DFT results

Q: What does PBEsol on HSE06 geometries give for a Ge dangling bond (backed by three Ge) (charge -1; 0.5 Å into the Ge from the interface; nearest its centre are Ge at 0.0 Å, Ge at 2.5 Å and Ge at 2.5 Å) in a stack of GeO2/Ge(110) (remark: atoms' shifts narrowly missed their lab check; one small model of the interface)?
A: The initial-state Ge 2p binding-energy shift caused by the defect (one atom 3.9 Å from the defect's centre, the lower in value of 2 sorts there) is -0.33 eV, the initial-state Ge 2p binding-energy shift caused by the defect (one atom 3.9 Å from the defect's centre, the higher in value of 2 sorts there) is -0.27 eV, the initial-state O 1s binding-energy shift caused by the defect (one atom 4.0 Å from the defect's centre) is -0.25 eV, the initial-state Ge 2p binding-energy shift caused by the defect (one atom 4.0 Å from the defect's centre) is -0.31 eV, the initial-state Ge 2p binding-energy shift caused by the defect (one atom 4.1 Å from the defect's centre) is -0.26 eV and the initial-state O 1s binding-energy shift caused by the defect (one atom 4.1 Å from the defect's centre) is -0.21 eV.

Task: estimate the PBEsol on HSE06 geometries result for a Ge dangling bond (backed by two Ge and one O) with P in place of the Ge (charge 0; 0.3 Å into the Ge from the interface; nearest its centre are P at 0.0 Å, O at 1.7 Å and Ge at 2.4 Å) in a stack of HfO2/Ge(001) (remark: atoms' shifts narrowly missed their lab check; one small model of the interface; includes a wider rearrangement of the stack).
Answer: initial-state Ge 2p binding-energy shift caused by the defect (one atom 3.9 Å from the defect's centre) -0.08 eV, initial-state O 1s binding-energy shift caused by the defect (one atom 3.9 Å from the defect's centre) 0.10 eV, initial-state Ge 2p binding-energy shift caused by the defect (one atom 4.0 Å from the defect's centre) -0.03 eV, initial-state Hf 4f binding-energy shift caused by the defect (one atom 4.1 Å from the defect's centre) -0.14 eV, initial-state O 1s binding-energy shift caused by the defect (one atom 4.1 Å from the defect's centre) -0.13 eV and initial-state Ge 2p binding-energy shift caused by the defect (one atom 4.1 Å from the defect's centre) -0.02 eV